formula & symmetry & system & experiment & method & ionization energy [eV] \\
\hline
cubic AlN & F-43m & (110) face, 10.8 Å thick film & AlN (P63mc): ionisation energy 9.5 eV (air-exposed epitaxial film, unchanged after sputter and anneal, synchrotron ARUPS) & HSE06@PBE & 6.47 \\